baddeleyite-type hafnium oxide, La_Hf-Cu_i complex, charge -1, spin 1/2, about C1 symmetry, nucleus: La with 7 O at 2.24 to 2.46 Å, part of the defect, 3.05 Å from the atom with the most spin by PBEsol on HSE06 geometries (remark: this charge is never the stable one) -> spin density integrated over the atom's Voronoi cell 0.001 electrons
4H-silicon carbide (space group P6_3mc, #186), Tc_Si defect, 4H polytype, charge 0, spin 1/2, on the quasi-cubic site of Si, about C1 symmetry, nucleus: C with 3 Si at 1.87 to 1.89 Å and 1 Tc at 1.97 Å, 1.97 Å from the atom with the most spin, mean of 2 alike by r²SCAN on HSE06 geometries -> spin density integrated over the atom's Voronoi cell 0.018 electrons